r²SCAN+SOC run on ZrAuIn (P-62m) (remark: doubtful: it includes the strain energy of another functional's geometry) finished: E_f = -0.55 eV/atom
PET-OMAD-S (machine-learned potential) run on Y5RhPd4 (P4/mmm, tetragonal) finished: E_f = -0.86 eV/atom